DFT results

orthorhombic SrPbHf2Se6 [Amm2]; DFT (PBEsol); directional harmonic mean hole mass ⟨1/m_h*⟩⁻¹ 0.260 m₀
tetragonal ZnCr2O4 [I41/amd], +2.25% biaxial strain in the (001) plane, other dimensions held; DFT (PBEsol); directional harmonic mean hole mass ⟨1/m_h*⟩⁻¹ 2.440 m₀; largest atomic spin magnetic moment 2.728 μ_B; strain energy E_s 13.30 meV/atom; ⟨σ_∥⟩ (tension positive) 9.379 GPa
orthorhombic Ta2O5 [Pmmn], -1.5% uniaxial strain along [001]; DFT (PBE) (remark: doubtful); directional harmonic mean hole mass ⟨1/m_h*⟩⁻¹ 2.198 m₀
CaScNH2 [P-6m2]; PBE+D3(BJ) (remark: doubtful); directional harmonic mean hole mass ⟨1/m_h*⟩⁻¹ 1.864 m₀
In2SeS [P-1]; DFT-LDA; directional harmonic mean hole mass ⟨1/m_h*⟩⁻¹ 0.295 m₀
rhombohedral ordered Mg1.5Zn0.5SiO4 [R-3m]; DFT (PBE) (remark: doubtful); directional harmonic mean hole mass ⟨1/m_h*⟩⁻¹ 1.415 m₀
calcite-type GaBO3 [R-3c], -1.5% uniaxial strain along [1-100]; GLLB-SC (remark: doubtful); directional harmonic mean hole mass ⟨1/m_h*⟩⁻¹ 1.358 m₀
monoclinic ordered Sn0.125Si0.875C [Pm]; TPSS; directional harmonic mean hole mass ⟨1/m_h*⟩⁻¹ 0.646 m₀
monoclinic Y2GeSiO7 [Cm], +0.75% biaxial strain in the (010) plane; DFT (PBE) (remark: doubtful); directional harmonic mean hole mass ⟨1/m_h*⟩⁻¹ 2.977 m₀
monoclinic ordered YIn1.5Ga0.5N3 [Cm]; r2SCAN meta-GGA; directional harmonic mean hole mass ⟨1/m_h*⟩⁻¹ 1.512 m₀
hexagonal Pb6S5Se [P-6m2]; DFT (PBEsol); directional harmonic mean hole mass ⟨1/m_h*⟩⁻¹ 0.262 m₀
monoclinic InScO3 [P2/m]; DFT (PBE); directional harmonic mean hole mass ⟨1/m_h*⟩⁻¹ 0.630 m₀
monoclinic Y4PO4I [C2/m]; r2SCAN meta-GGA (remark: doubtful); directional harmonic mean hole mass ⟨1/m_h*⟩⁻¹ 0.435 m₀
MgLaYO4 [I4mm]; r2SCAN meta-GGA (remark: doubtful); directional harmonic mean hole mass ⟨1/m_h*⟩⁻¹ 1.714 m₀
GaAlP2 [P3m1], +1.6% uniaxial strain along [0001]; DFT (PBE); directional harmonic mean hole mass ⟨1/m_h*⟩⁻¹ 0.304 m₀
hexagonal MoSeTe [P-6m2]; DFT-LDA (remark: doubtful: the gap is so narrow that the bands may be inverted); directional harmonic mean hole mass ⟨1/m_h*⟩⁻¹ 1.009 m₀
tetragonal ordered Cd0.5Zn0.5SnO2 [P4mm], at 3 GPa; DFT-LDA; directional harmonic mean hole mass ⟨1/m_h*⟩⁻¹ 1.049 m₀
HfZr2TiO8 [P-42m]; PBEsol+U (remark: doubtful); directional harmonic mean hole mass ⟨1/m_h*⟩⁻¹ 2.256 m₀
SnSiO4 [C2], +2.4% biaxial strain in the (010) plane, other dimensions held; DFT (PBE); directional harmonic mean hole mass ⟨1/m_h*⟩⁻¹ 1.839 m₀; strain energy E_s 4.182 meV/atom; ⟨σ_∥⟩ (tension positive) 1.830 GPa
cotunnite-type PbF2, +3.6% biaxial strain in the (001) plane, other dimensions held; vdW-DF-cx; directional harmonic mean hole mass ⟨1/m_h*⟩⁻¹ 2.012 m₀; strain energy E_s 13.70 meV/atom; ⟨σ_∥⟩ (tension positive) 3.443 GPa
AlB3N4 [Imm2], at 3 GPa; GLLB-SC (remark: doubtful); directional harmonic mean hole mass ⟨1/m_h*⟩⁻¹ 1.315 m₀
cubic CsLi2Sb [Fm-3m]; PBE+D4; directional harmonic mean hole mass ⟨1/m_h*⟩⁻¹ 0.209 m₀; elastic constant C11 60.55 GPa; elastic constant C12 3.90 GPa; elastic constant C44 -11.20 GPa
orthorhombic In2BP2As [Imm2]; DFT (PBE); directional harmonic mean hole mass ⟨1/m_h*⟩⁻¹ 0.102 m₀; Voigt–Reuss–Hill shear modulus 43.34 GPa; Young's modulus (Voigt–Reuss–Hill average) 108.5 GPa; Hill-averaged Poisson ratio 0.252; estimated Vickers hardness (empirical correlation) 6.544 GPa
monoclinic ordered KSn0.5Ge0.5Cl3 [Pm]; r2SCAN meta-GGA (remark: doubtful); directional harmonic mean hole mass ⟨1/m_h*⟩⁻¹ 1.034 m₀
hexagonal Ca5ZnO6 [P-6m2], -1.5% biaxial strain in the (0001) plane; r2SCAN meta-GGA; directional harmonic mean hole mass ⟨1/m_h*⟩⁻¹ 3.898 m₀; strain energy E_s 4.685 meV/atom; ⟨σ_∥⟩ (tension positive) -3.119 GPa
GaAl3Se6 [Cm]; mBJ (remark: doubtful); directional harmonic mean hole mass ⟨1/m_h*⟩⁻¹ 1.012 m₀
ZrSn3S8, sheet; rSCAN; directional harmonic mean hole mass ⟨1/m_h*⟩⁻¹ 0.392 m₀
monoclinic KBiZr2O6 [C2/m]; PBEsol+U; directional harmonic mean hole mass ⟨1/m_h*⟩⁻¹ 0.694 m₀
hexagonal NaNbS2 [P63/mmc], +3% biaxial strain in the (10-10) plane; DFT (PBEsol); directional harmonic mean hole mass ⟨1/m_h*⟩⁻¹ 0.660 m₀; strain energy E_s 15.66 meV/atom; ⟨σ_∥⟩ (tension positive) 4.486 GPa
monoclinic Ti2GeO6 [C2]; mBJ (remark: doubtful); directional harmonic mean hole mass ⟨1/m_h*⟩⁻¹ 3.810 m₀
monoclinic ordered GaP0.375As0.625 [P2], -1.5% uniaxial strain along [100]; DFT (PBEsol); directional harmonic mean hole mass ⟨1/m_h*⟩⁻¹ 0.133 m₀; strain energy E_s 2.016 meV/atom; applied uniaxial stress (σ > 0 for tension) -1.900 GPa
rhombohedral ordered Mg0.5Zn0.5S0.5Se0.5 [R3m]; vdW-DF-cx; directional harmonic mean hole mass ⟨1/m_h*⟩⁻¹ 0.346 m₀